Computed values

Nb2C in P-3m1, +2% biaxial strain in the (11-20) plane | vdW-DF2 | DOS near E_F (about ±0.2 eV): 0.403 states/eV per atom | mean carrier speed at the Fermi energy: 2.818 10⁵ m/s | energy difference ΔE with respect to the unstrained lattice: 14.08 meV atom⁻¹ | average in-plane stress (tensile positive): 7.440 GPa
Cu2GeS3 (copper germanium sulfide) in Imm2, (001) plane strained biaxially by +1.5%, remaining dimensions unchanged | GGA-PBEsol | DOS near E_F (about ±0.2 eV): 0.119 states/eV per atom | energy difference ΔE with respect to the unstrained lattice: 4.249 meV atom⁻¹ | average in-plane stress (tensile positive): 2.585 GPa
PbZnSe2 in P4/mmm | N12-SX | DOS near E_F (about ±0.2 eV): 0.152 states/eV per atom | mean carrier speed at the Fermi energy: 8.450 10⁵ m/s
La2TaPt4Si3 in P-4m2, using the Ca2TaPt4Si3 cell parameters | r²SCAN+SOC | DOS near E_F (about ±0.2 eV): 0.606 states/eV per atom
TiPo in P63/mmc | rev-vdW-DF2 (remark: doubtful: the average over energy may be far from the value at the Fermi level itself, and can even change the other way) | DOS near E_F (about ±0.2 eV): 1.033 states/eV per atom
ZrVS2Se2 in P-3m1 | r²SCAN+rVV10 | DOS near E_F (about ±0.2 eV): 0.297 states/eV per atom | spin polarisation of the electronic states near the Fermi level: 78.49 % | maximum spin magnetic moment on a single atom: 1.372 μ_B
eta2-AlCu in C2/m | BLYP | DOS near E_F (about ±0.2 eV): 0.222 states/eV per atom
Ta3Pd in Cmmm, at 12 GPa | SCAN | DOS near E_F (about ±0.2 eV): 0.836 states/eV per atom | mean carrier speed at the Fermi energy: 4.582 10⁵ m/s